{"formula": "4H-silicon carbide", "sg": "P6₃mc", "case": "Fe_{C}, 4H polytype, quasi-cubic C site, neutral charge state, Fe relaxed off-site into an interstitial–vacancy-like pair, directionally averaged", "xc": "PBEsol (partly with r2SCAN force constants) + T-matrix and Boltzmann transport", "remark": "the same calculation in r2SCAN missed its lab check; from a small supercell, whose images affect the defect strongly", "lattice thermal conductivity at 300 K (1e17 defects/cm³) [W/(m K)]": 422, "lattice thermal conductivity at 300 K (1e18 defects/cm³) [W/(m K)]": 397, "lattice thermal conductivity at 300 K (1e19 defects/cm³) [W/(m K)]": 292, "lattice thermal conductivity at 300 K (1e20 defects/cm³) [W/(m K)]": 140}
{"formula": "ZnInGaO4", "sg": "R3m", "case": "Mg on In's site, ordered model, charge +1, no free-carrier scattering, averaged over directions", "xc": "r2SCAN + T-matrix and Boltzmann transport", "remark": "this method missed its lab check on dopants that give free carriers; the defect's scattering is probably a little low; the real, disordered material conducts heat much less well", "lattice thermal conductivity at 300 K (1e17 defects/cm³) [W/(m K)]": 24.8, "lattice thermal conductivity at 300 K (1e18 defects/cm³) [W/(m K)]": 24.6, "lattice thermal conductivity at 300 K (1e19 defects/cm³) [W/(m K)]": 23.7, "lattice thermal conductivity at 300 K (1e20 defects/cm³) [W/(m K)]": 18.5, "lattice thermal conductivity at 300 K (1e21 defects/cm³) [W/(m K)]": 9.37}
{"formula": "diamond cubic Si", "sg": "Fd-3m", "case": "Tl on Si's site, charge -1, no free-carrier scattering", "xc": "r2SCAN + T-matrix and Boltzmann transport", "remark": "this method missed its lab check on dopants that give free carriers", "lattice thermal conductivity at 300 K (1e17 defects/cm³) [W/(m K)]": 162, "lattice thermal conductivity at 300 K (1e18 defects/cm³) [W/(m K)]": 151, "lattice thermal conductivity at 300 K (1e19 defects/cm³) [W/(m K)]": 121, "lattice thermal conductivity at 300 K (1e20 defects/cm³) [W/(m K)]": 58.2}
{"formula": "cubic boron nitride", "case": "Ge_{B}, q = +1, n_def = 1 × 10²⁰ cm⁻³, no scattering by free carriers", "xc": "PBEsol (partly with r2SCAN force constants) + T-matrix and Boltzmann transport", "remark": "the same calculation in r2SCAN missed its lab check on dopants that give free carriers; from a small supercell, whose images affect the defect strongly", "lattice thermal conductivity at 300 K (with only the defect's mass change) [W/(m K)]": 364}
{"formula": "wurtzite gallium(III) nitride", "sg": "P6₃mc", "case": "Ta_{Ga}, q = +2, defect density 1×10²⁰ cm⁻³, without phonon-carrier scattering, orientational average", "xc": "r2SCAN + T-matrix and Boltzmann transport", "remark": "this method missed its lab check on dopants that give free carriers; the defect's scattering is probably a little low", "lattice thermal conductivity at 300 K (with only the defect's force-constant change) [W/(m K)]": 164}
{"formula": "bixbyite In2O3", "sg": "Ia-3", "case": "Ga on In's site, S6-symmetric In site, charge +2, no free-carrier scattering, 1e20 defects/cm³", "xc": "HSE06 (partly with r2SCAN force constants) + T-matrix and Boltzmann transport", "remark": "the same calculation in r2SCAN missed its lab check on dopants that give free carriers; rough, as an atom is too loosely held to be harmonic", "lattice thermal conductivity at 300 K (with only the defect's mass change) [W/(m K)]": 12.6}
{"formula": "wurtzite aluminum nitride", "case": "vanadium-on-Al substitution, charge q = 0, 2S = 2, direction-averaged", "xc": "r2SCAN + T-matrix and Boltzmann transport", "remark": "this method missed its lab check; leaves out scattering by the defect's spin or reorientation", "lattice thermal conductivity at 300 K (1e17 defects/cm³) [W/(m K)]": 344, "lattice thermal conductivity at 300 K (1e18 defects/cm³) [W/(m K)]": 339, "lattice thermal conductivity at 300 K (1e19 defects/cm³) [W/(m K)]": 302, "lattice thermal conductivity at 300 K (1e20 defects/cm³) [W/(m K)]": 192, "lattice thermal conductivity at 300 K (1e21 defects/cm³) [W/(m K)]": 79.1}
{"formula": "beta-gallium(III) oxide", "sg": "C2/m", "case": "P_{O}, 3-coordinated O site shared by two Ga tetrahedra, net charge -1, phosphorus shifted off the lattice site, phonon–carrier scattering omitted, orientation-averaged", "xc": "HSE06 (partly with r2SCAN force constants) + T-matrix and Boltzmann transport", "remark": "the same calculation in r2SCAN missed its lab check on dopants that give free carriers; the defect's scattering is probably a little low", "lattice thermal conductivity at 300 K (1e17 defects/cm³) [W/(m K)]": 16.2, "lattice thermal conductivity at 300 K (1e18 defects/cm³) [W/(m K)]": 16.2, "lattice thermal conductivity at 300 K (1e19 defects/cm³) [W/(m K)]": 15.7, "lattice thermal conductivity at 300 K (1e20 defects/cm³) [W/(m K)]": 12.8, "lattice thermal conductivity at 300 K (1e21 defects/cm³) [W/(m K)]": 6.85}
{"formula": "zinc-blende gallium(III) phosphide", "case": "As_{Ga}, charge state q = 0", "xc": "PBEsol (partly with r2SCAN force constants) + T-matrix and Boltzmann transport", "remark": "the same calculation in r2SCAN missed its lab check; from a small supercell, whose images affect the defect strongly; the force constants are rough", "lattice thermal conductivity at 300 K (1e17 defects/cm³) [W/(m K)]": 94.7, "lattice thermal conductivity at 300 K (1e18 defects/cm³) [W/(m K)]": 82.3, "lattice thermal conductivity at 300 K (1e19 defects/cm³) [W/(m K)]": 54.0, "lattice thermal conductivity at 300 K (1e20 defects/cm³) [W/(m K)]": 26.9, "lattice thermal conductivity at 300 K (1e21 defects/cm³) [W/(m K)]": 9.78}
{"formula": "diamond (carbon)", "case": "substitutional vanadium, 1 × 10²⁰ cm⁻³ neutral defects, each with 1 unpaired spin", "xc": "r2SCAN + T-matrix and Boltzmann transport", "remark": "this method missed its lab check; leaves out scattering by the defect's spin or reorientation; rough, as its electronic state depends on the k-points", "lattice thermal conductivity at 300 K (free paths limited by boundaries to 20 nm) [W/(m K)]": 60.4, "lattice thermal conductivity at 300 K (free paths limited by boundaries to 100 nm) [W/(m K)]": 154, "lattice thermal conductivity at 300 K (free paths limited by boundaries to 1000 nm) [W/(m K)]": 274}
{"formula": "diamond-cubic Ge", "sg": "Fd-3m", "case": "interstitial P, charge +1, no free-carrier scattering, 1e20 defects/cm³", "xc": "HSE06 (partly with r2SCAN force constants) + T-matrix and Boltzmann transport", "remark": "the same calculation in r2SCAN missed its lab check on dopants that give free carriers; from a small supercell, whose images affect the defect strongly", "lattice thermal conductivity at 300 K (free paths limited by boundaries to 20 nm) [W/(m K)]": 6.39, "lattice thermal conductivity at 300 K (free paths limited by boundaries to 100 nm) [W/(m K)]": 10.9, "lattice thermal conductivity at 300 K (free paths limited by boundaries to 1000 nm) [W/(m K)]": 14.5}
{"formula": "β-silicon nitride", "case": "Ta_{Si}, q = +1, defect density 1×10²⁰ cm⁻³, without phonon-carrier scattering, orientational average", "xc": "HSE06 (partly with r2SCAN force constants) + T-matrix and Boltzmann transport", "remark": "the same calculation in r2SCAN missed its lab check on dopants that give free carriers; the defect's scattering is probably a little low; this method makes the pure crystal's conductivity far too high", "lattice thermal conductivity at 300 K (free paths limited by boundaries to 20 nm) [W/(m K)]": 17.4, "lattice thermal conductivity at 300 K (free paths limited by boundaries to 100 nm) [W/(m K)]": 30.1, "lattice thermal conductivity at 300 K (free paths limited by boundaries to 1000 nm) [W/(m K)]": 41.5}
{"formula": "bromellite (beryllia)", "case": "H_{O}, q = +1, without phonon-carrier scattering, orientational average", "xc": "PBEsol (partly with r2SCAN force constants) + T-matrix and Boltzmann transport", "remark": "the same calculation in r2SCAN missed its lab check on dopants that give free carriers; the defect's scattering is probably a little low", "lattice thermal conductivity at 300 K (1e17 defects/cm³) [W/(m K)]": 371, "lattice thermal conductivity at 300 K (1e18 defects/cm³) [W/(m K)]": 367, "lattice thermal conductivity at 300 K (1e19 defects/cm³) [W/(m K)]": 336, "lattice thermal conductivity at 300 K (1e20 defects/cm³) [W/(m K)]": 205, "lattice thermal conductivity at 300 K (1e21 defects/cm³) [W/(m K)]": 77.1}
{"formula": "zinc-blende GeSi", "sg": "F-43m", "case": "Mn on Ge's site, ordered model, neutral, 3 unpaired electrons", "xc": "r2SCAN + T-matrix and Boltzmann transport", "remark": "this method missed its lab check; leaves out scattering by the defect's spin or reorientation; rough, as its electronic state depends on the k-points; the real, disordered material conducts heat much less well", "lattice thermal conductivity at 300 K (1e17 defects/cm³) [W/(m K)]": 124, "lattice thermal conductivity at 300 K (1e18 defects/cm³) [W/(m K)]": 107, "lattice thermal conductivity at 300 K (1e19 defects/cm³) [W/(m K)]": 69.8, "lattice thermal conductivity at 300 K (1e20 defects/cm³) [W/(m K)]": 28.3, "lattice thermal conductivity at 300 K (1e21 defects/cm³) [W/(m K)]": 8.41}